1. gas-phase reaction Sr(OiPr)2 → Sr(OH)(OiPr) + propene: ωB97M-V//PBE0-D3(BJ) (remark: not checked against measurements) reaction enthalpy at 298 K 60.0 kJ/mol, Gibbs energy of reaction at 298 K and 1 bar 8 kJ/mol, Gibbs energy of reaction at 500 K and 1 bar -30 kJ/mol, Gibbs energy of reaction at 700 K and 1 bar -69 kJ/mol
2. gas-phase reaction Pt(MeCp)(CH3)3 → Pt(CH3)2 + cyclo[C(CH3)CHCH(CH3)CHCH]: r2SCAN+rVV10//PBE0-D3(BJ) (remark: not checked against measurements) reaction enthalpy at 298 K 154.9 kJ/mol
3. gas-phase reaction Ru(cymene)(tmm) → Ru(cymene) + tmm, cymene: p-cymene, tmm: trimethylenemethane: CCSD(T)//PBE0-D3(BJ) (remark: not checked against measurements; a species has a lower, rearranged form) reaction enthalpy at 298 K 537.0 kJ/mol
4. gas-phase reaction Al(CH3O)I2 → AlHI2 + HCHO: CCSD(T)//PBE0-D3(BJ) (remark: not checked against measurements) reaction enthalpy at 298 K 215.5 kJ/mol
5. gas-phase reaction Rh(MeCp)(chd) → Rh(chd) + MeCp, chd: 1,3-cyclohexadiene: r2SCAN-D4//PBE0-D3(BJ) (remark: not checked against measurements; a structure keeps a stray imaginary mode) reaction enthalpy at 298 K 436.6 kJ/mol
6. gas-phase reaction VMe4 + H2O → VMe3(OH) + CH4: CCSD(T)//PBE0-D3(BJ) (remark: not checked against measurements) reaction enthalpy at 298 K -158.2 kJ/mol
7. gas-phase reaction SiI4 → SiI2 + I2: PBE0-D3(BJ) (remark: not checked against measurements) reaction enthalpy at 298 K 285.4 kJ/mol, reaction entropy at 298 K and 1 bar 179 J/(mol K)
8. gas-phase reaction Ti(NiPr2)(OMe)3 → Ti(NHiPr)(OMe)3 + propene: ωB97M(2)//PBE0-D3(BJ) (remark: not checked against measurements) reaction enthalpy at 298 K 77.3 kJ/mol